compound; symmetry; method; result
Mg3BeCd2Se6; P1; hybrid DFT (HSE06); average bond length from Mg to its 4 closest atoms 2.564 angstrom
Mg3Cd3SeSTe4; Cm; DFT (r2SCAN); average bond length from Mg to its 4 closest atoms 2.674 angstrom
Sr2Ca2MgCdP4; Cm; DFT (r2SCAN); "average bond length from Mg to its 4 closest atoms 2.605 angstrom; average bond length from Cd to its 4 closest atoms 2.660 angstrom"
CdMg2ZnTe4; Pmm2; hybrid DFT (HSE06); average bond length from Mg to its 4 closest atoms 2.788 angstrom
Mg3CdTi4N8; P1; hybrid DFT (HSE06); average bond length from Mg to its 4 closest atoms 2.109 angstrom
Hg2Mg3Se3Te2; Cm; DFT (r2SCAN); average bond length from Mg to its 4 closest atoms 2.671 angstrom